At the r2SCAN level, an O atom (bonded to 1 In, 2 Ga and 1 Zn; 3.41 Å from the defect) at interstitial H (charge +1; as a hydroxyl; nearest metals Zn at 2.5 Å, In at 2.6 Å, Zn at 2.6 Å, Ga at 2.7 Å and Zn at 2.9 Å) in low-density a-InGaZnO<sub>4</sub> model with ρ = 5.53 g·cm⁻³ (remark: such values missed their lab check; a learned potential made the glass; the structure isn't a minimum in HSE06; includes a lasting rearrangement of the glass) shows a ¹⁷O quadrupolar coupling constant C_Q of 2.07 MHz and an electric-field-gradient (EFG) asymmetry η of 0.27.